Calculated properties

MnFeC2O6 (space group R-3)
functional: PET-OMat-S (machine-learned potential)
minimum optical phonon frequency ω_min at the Γ point (imaginary modes negative): 168.4 cm⁻¹

InGaSe2 (space group R3m), at 2 GPa
functional: rVV10
minimum optical phonon frequency ω_min at the Γ point (imaginary modes negative): 46.70 cm⁻¹